Computed values

Within PBEsol+D3(BJ), an ultrathin sheet of Se2Sn (R-3m) (2 layers thick) is found to have an ionization potential of 5.89 eV.
Within MACE-MPA-0 (machine-learned potential), the (100) surface of Sr2HgAsSb (Cmc21) (9.2 Å film) is found to have a surface energy of 0.57 J/m².